Simulation summary

Task: estimate the r2SCAN result for N on O's site next to a vacancy of Sc in cubic Sc2O3 in Ia-3 (charge +1, C1 symmetry, atom: the defect's N, with 2 O and 2 Sc as neighbours).
Answer: Einstein wavenumber ν̃_E in the stiffest direction with the remaining atoms held fixed 828 cm^-1, second-highest vibrational wavenumber from the single-atom partial Hessian (all other atoms frozen) 682 cm^-1 and ν̃_E (softest axis, all other atoms fixed) 212 cm^-1

Task: estimate the r2SCAN result for a pair made of B at the Ga position and Cu at the Ga position in GaAs (charge -2, Cs symmetry, atom: the defect's B, with 4 As as neighbours).
Answer: Einstein wavenumber ν̃_E in the stiffest direction with the remaining atoms held fixed 498 cm^-1, second-highest vibrational wavenumber from the single-atom partial Hessian (all other atoms frozen) 463 cm^-1 and ν̃_E (softest axis, all other atoms fixed) 453 cm^-1

Q: What does r2SCAN give for S at the O position in α-Al2O3 (charge 0, C2 symmetry, atom: the defect's S, with 4 Al as neighbours)?
A: The Einstein wavenumber ν̃_E in the stiffest direction with the remaining atoms held fixed is 590 cm^-1, the second-highest vibrational wavenumber from the single-atom partial Hessian (all other atoms frozen) is 505 cm^-1 and the ν̃_E (softest axis, all other atoms fixed) is 335 cm^-1.

Task: estimate the HSE06 at r2SCAN's lattice result for P at the O position in ZnO (charge -1, C3v symmetry, atom: the defect's P, with 4 Zn as neighbours).
Answer: Einstein wavenumber ν̃_E in the stiffest direction with the remaining atoms held fixed 381 cm^-1

Task: estimate the r2SCAN result for a pair made of C at the N position and the N vacancy in AlN (charge +2, Cs symmetry, atom: the defect's C, with 4 Al as neighbours).
Answer: Einstein wavenumber ν̃_E in the stiffest direction with the remaining atoms held fixed 829 cm^-1, second-highest vibrational wavenumber from the single-atom partial Hessian (all other atoms frozen) 706 cm^-1 and ν̃_E (softest axis, all other atoms fixed) 657 cm^-1

Task: estimate the r2SCAN result for Mg on Si's site next to vanadium (V, which isn't a vacancy) on Si's site in 4H-SiC in P63mc (4H polytype, charge -1, Cs symmetry, atom: the defect's Mg, with 4 C as neighbours) (remark: the structure may be metastable in r2SCAN).
Answer: Einstein wavenumber ν̃_E in the stiffest direction with the remaining atoms held fixed 418 cm^-1, second-highest vibrational wavenumber from the single-atom partial Hessian (all other atoms frozen) 390 cm^-1 and ν̃_E (softest axis, all other atoms fixed) 371 cm^-1

Q: What does r2SCAN give for a pair made of Si at the Hf position and a native O interstitial in ferroelectric orthorhombic HfO2 (charge -2, at a 3-fold site of O, C1 symmetry, atom: the defect's Si, with 4 O as neighbours)?
A: The Einstein wavenumber ν̃_E in the stiffest direction with the remaining atoms held fixed is 586 cm^-1, the second-highest vibrational wavenumber from the single-atom partial Hessian (all other atoms frozen) is 582 cm^-1 and the ν̃_E (softest axis, all other atoms fixed) is 542 cm^-1.

Q: What does r2SCAN give for a pair made of B at the Ga position and Li at the Ga position in GaN (charge -2, C1 symmetry, atom: the defect's B, with 4 N as neighbours) (remark: further local modes may be missing)?
A: The Einstein wavenumber ν̃_E in the stiffest direction with the remaining atoms held fixed is 721 cm^-1, the second-highest vibrational wavenumber from the single-atom partial Hessian (all other atoms frozen) is 582 cm^-1 and the ν̃_E (softest axis, all other atoms fixed) is 559 cm^-1.

Task: estimate the RPBE at r2SCAN's lattice result for a pair made of an Al substitutional and an interstitial Cr atom in Si (charge 0, C3v symmetry, atom: the defect's Al, with 4 Si and 1 Cr as neighbours).
Answer: Einstein frequency along the stiffest axis (all other atoms fixed, 64-site supercell, single k-point) 434 cm^-1

Task: estimate the r2SCAN result for a pair made of B at the Ge position and P at the Ge position in zinc-blende SiGe (an ordered alloy, charge 0, Cs symmetry, atom: the defect's P, with 4 Si as neighbours).
Answer: Einstein wavenumber ν̃_E in the stiffest direction with the remaining atoms held fixed 321 cm^-1, second-highest vibrational wavenumber from the single-atom partial Hessian (all other atoms frozen) 316 cm^-1 and ν̃_E (softest axis, all other atoms fixed) 298 cm^-1

Task: estimate the r2SCAN result for a pair made of Te at the P position and an interstitial H atom in GaP (charge 0, C3v symmetry, atom: the defect's H, with 1 Ga as neighbours) (remark: the cell may be too small).
Answer: Einstein wavenumber ν̃_E in the stiffest direction with the remaining atoms held fixed 1671 cm^-1, second-highest vibrational wavenumber from the single-atom partial Hessian (all other atoms frozen) 805 cm^-1 and ν̃_E (softest axis, all other atoms fixed) 804 cm^-1

Q: What does r2SCAN give for a pair made of N at the O position and Zr at the La position in hexagonal La2O3 in P-3m1 (charge 0, at a 4-fold site of O, C3v symmetry, atom: the defect's N, with 1 Zr, 3 La and 3 O as neighbours)?
A: The Einstein wavenumber ν̃_E in the stiffest direction with the remaining atoms held fixed is 651 cm^-1, the second-highest vibrational wavenumber from the single-atom partial Hessian (all other atoms frozen) is 486 cm^-1 and the ν̃_E (softest axis, all other atoms fixed) is 485 cm^-1.

Task: estimate the r2SCAN result for Be on Ga's site next to F on O's site in beta-Ga2O3 in C2/m (charge +1, at a 4-fold site of Ga and a 3-fold site of O, C1 symmetry, atom: the defect's Be, with 3 O and 1 F as neighbours) (remark: a nearby empty level may soften the modes too much).
Answer: Einstein wavenumber ν̃_E in the stiffest direction with the remaining atoms held fixed 728 cm^-1, second-highest vibrational wavenumber from the single-atom partial Hessian (all other atoms frozen) 579 cm^-1 and ν̃_E (softest axis, all other atoms fixed) 413 cm^-1

Q: What does r2SCAN give for a pair made of a Mg substitutional and an interstitial H atom in C in Fd-3m (charge -1, Cs symmetry, atom: the defect's Mg, with 1 H and 10 C as neighbours) (remark: may depend on the cell's size and k-points)?
A: The Einstein wavenumber ν̃_E in the stiffest direction with the remaining atoms held fixed is 748 cm^-1, the second-highest vibrational wavenumber from the single-atom partial Hessian (all other atoms frozen) is 703 cm^-1 and the ν̃_E (softest axis, all other atoms fixed) is 436 cm^-1.

Q: What does r2SCAN give for a pair made of F at the O position and the Hf vacancy in HfSiO4 in I4_1/amd (charge -1, C1 symmetry, atom: the defect's O, with 1 O, 1 Si and 1 Hf as neighbours)?
A: The Einstein wavenumber ν̃_E in the stiffest direction with the remaining atoms held fixed is 693 cm^-1, the second-highest vibrational wavenumber from the single-atom partial Hessian (all other atoms frozen) is 612 cm^-1 and the ν̃_E (softest axis, all other atoms fixed) is 324 cm^-1.

Task: estimate the r2SCAN result for a pair made of the O vacancy and an interstitial H atom in zircon-type ZrSiO4 (charge -2, C1 symmetry, atom: the defect's H, with 2 Zr, 1 Si and 1 O as neighbours).
Answer: Einstein wavenumber ν̃_E in the stiffest direction with the remaining atoms held fixed 1650 cm^-1, second-highest vibrational wavenumber from the single-atom partial Hessian (all other atoms frozen) 1024 cm^-1 and ν̃_E (softest axis, all other atoms fixed) 882 cm^-1